Computed values

When a surface Hf atom (bonded to 6 O; 0.8 Å below the adsorbate-free surface's top heavy atom) beside intact adsorbed RuCp2 on bare m-HfO$_{2}$(001) surface (surface coverage 0.95 nm⁻²) is calculated with r²SCAN+rVV10 (remark: the surface is metastable, as it has a lower form; a bond of the surface opens), the minimum bond distance r$_{min}$(Hf–O) is 2.01 Å and the longest Hf–O bond is 2.28 Å.